At the LAK on r2SCAN geometries level, a Zn atom (bonded to 4 O; to 5 O without the defect; 1.80 Å from the defect) at an O vacancy (charge 0; the missing O was bonded to 1 In and 3 Zn; nearest metals In at 1.6 Å, Zn at 1.8 Å, Zn at 2.2 Å, Zn at 2.6 Å and In at 3.2 Å) in amorphous InGaZnO4 (remark: such values missed their lab check; a learned potential made the glass) shows a nuclear quadrupole coupling constant C_Q of ⁶⁷Zn of -12.7 MHz.